acetic acid adsorbed on bare Ge(111), with adatoms and rest atoms (2×2), coverage 0.60 per nm², intact by r²SCAN+rVV10 (remark: at best metastable, as a reacted form is lower in r2SCAN+rVV10) → min. nonbonded d(O···Ge), O in adsorbate, Ge in surface 3.08 angstrom, largest adsorption-induced change in C-O bond length -0.013 angstrom, largest adsorption-induced change in O-H bond length 0.009 angstrom, largest adsorption-induced change in C-H bond length 0.004 angstrom